- ZnPd<sub>2</sub>Ti (P4/mmm): MACE-MPA-0 (machine-learned potential) volume 15.1 Å³ per atom
- GaTi<sub>6</sub>Sb (P-6m2), P = 5 GPa: r2SCAN volume 16.4 Å³ per atom